DFT results

Q: What does HSE06 give for C₁₄H₁₀Cl₂Fe₂O₄Si (C2/c)?
A: The calculated lowest direct bandgap is 4.43 eV and the calculated Eg (with SOC) is 4.39 eV.

Q: What does HSE06 give for C₁₄H₁₅NO₄ (C2/c)?
A: The calculated lowest direct bandgap is 4.68 eV and the calculated Eg (with SOC) is 4.36 eV.

Q: What does HSE06 give for the bismuth gold fluoride Bi₂AuF₁₂ (P-1)?
A: The calculated lowest direct bandgap is 2.08 eV and the calculated Eg (with SOC) is 1.91 eV.

Task: estimate the HSE06 result for NaGeO(PO₄) (C2/c).
Answer: calculated lowest direct bandgap 5.81 eV and calculated Eg (with SOC) 5.66 eV